With RPBE ΔSCF on r²SCAN+rVV10 geometries, we obtain for a surface Ta atom (bonded to 10 Ta, and to 2 Cl and Mo of the adsorbate; 0.2 Å above the adsorbate-free surface's top heavy atom; one of 2 alike) beside reacted MoCl5 (split into Mo (on Ta) and 5 × Cl (on Ta)) on pristine tantalum (110) substrate (coverage 0.81 per nm²) (remark: its lab check passed, but had no case like this; other products may be lower) a core-level Ta 4f7/2 binding energy (from the Fermi level, calibrated to one measured line) of 22.36 eV and a core-level Ta 4f7/2 binding-energy shift (relative to the substrate's own line) of 0.80 eV.